formula  system  functional  remark  mean optical permittivity
polar orthorhombic (Pca21) HfO2 with Ce on 12.5% of the cation sites  stress-free, one quasi-random Hf28Ce4O64 cell  r2SCAN+rVV10  not checked against measurements  5.03
monoclinic P21/c HfO2  in-plane lattice fixed to the polar phase's (101) plane at 0% biaxial strain, most stable orientation of this phase  LDA  not checked against measurements; the monoclinic phase is strongly distorted  4.95
polar orthorhombic (Pca21) ZrO2 with Cd on 3.12% of the cation sites and compensating vacancies on 1.56% of the O sites  stress-free, one quasi-random Zr31CdO63 cell  LDA  not checked against measurements  5.47
polar orthorhombic (Pca21) ZrO2 with Zn on 3.12% of the cation sites and compensating vacancies on 1.56% of the O sites  stress-free, one quasi-random Zr31ZnO63 cell  LDA  not checked against measurements  5.45
charge-compensated Nd-doped tetragonal HfO2 (P42/nmc) with Nd on 6.25% of cation sites and vacancies on 1.56% of O sites  zero external stress, random alloy modelled by one Hf30Nd2O63 SQS  LDA  not checked against measurements; the tetragonal cell is distorted, and is tetragonal only on average  5.15
polar orthorhombic (Pca21) Hf0.5Zr0.5O2 with Ce on 3.12% of the cation sites  stress-free, one quasi-random Zr16Hf15CeO64 cell  PBEsol  not checked against measurements  5.42
P42/nmc Hf0.5Zr0.5O2 containing 6.25 cation% Ga, 6.25 cation% Sc and compensating vacancies on 3.12% of O sites  zero external stress, random alloy modelled by one Hf14Zr14Ga2Sc2O62 SQS  r2SCAN+rVV10  not checked against measurements  4.85
charge-compensated Er-doped tetragonal ZrO2 (P42/nmc) with Er on 6.25% of cation sites and vacancies on 1.56% of O sites  zero external stress, random alloy modelled by one Zr30Er2O63 SQS  HSE06  not checked against measurements  4.68
charge-compensated Sm-doped tetragonal HfO2 (P42/nmc) with Sm on 12.5% of cation sites and vacancies on 3.12% of O sites  zero external stress, random alloy modelled by one Hf28Sm4O62 SQS  PBEsol  not checked against measurements; the tetragonal cell is distorted, and is tetragonal only on average; nearer to cubic than to tetragonal  5.08
ZrO2 with the monoclinic P21/c structure and dual cation substitution by Gd (12.5%) and Ta (12.5%)  zero external stress, random alloy modelled by one Zr24Gd4Ta4O64 SQS  r2SCAN+rVV10  not checked against measurements  4.92
charge-compensated Al-doped tetragonal Hf0.5Zr0.5O2 (P42/nmc) with Al on 6.25% of cation sites and vacancies on 1.56% of O sites  film constrained in plane to the (111) net of the polar phase, biaxially strained by -2%, own lowest-energy orientation, alloy modeled by one Hf15Zr15Al2O63 SQS  LDA  not checked against measurements; the tetragonal cell is distorted, and is tetragonal only on average  5.19
tetragonal P42/nmc Hf0.5Zr0.5O2 with V substituting 6.25% of the cation sites and N substituting 3.12% of the anion sites  zero external stress, random alloy modelled by one Hf15Zr15V2O62N2 SQS  PBEsol  not checked against measurements; the tetragonal cell is distorted, and is tetragonal only on average; the cell is held, and may deform if free  5.60
tetragonal (P42/nmc) HfO2 with La on 12.5% of the cation sites and compensating vacancies on 3.12% of the O sites, with the dopants clustered on neighbouring sites  Hf28La4O62 cell at its equilibrium lattice parameters  HSE06  not checked against measurements; the tetragonal cell is distorted, and is tetragonal only on average  4.35
ytterbium-doped Hf0.5Zr0.5O2 in the polar Pca2_1 phase, Yb on 12.5% of cation sites with compensating V_O on 3.12% of O sites  zero external stress, random alloy modelled by one Hf14Zr14Yb4O62 SQS  r2SCAN+rVV10  not checked against measurements  4.73
tetragonal P42/nmc Hf0.5Zr0.5O2 with Ce substituting 12.5% of the cations  film constrained in plane to the (111) net of the polar phase, biaxially strained by -2%, own lowest-energy orientation, alloy modeled by one Hf14Zr14Ce4O64 SQS  r2SCAN+rVV10  not checked against measurements; the tetragonal cell is distorted, and is tetragonal only on average  5.16
P21/c Hf0.5Zr0.5O2 co-doped with 6.25% Y and 6.25% Gd on the cation sublattice, charge-compensated by vacancies on 3.12% of O sites  zero external stress, random alloy modelled by one Hf14Zr14Y2Gd2O62 SQS  HSE06  not checked against measurements  4.27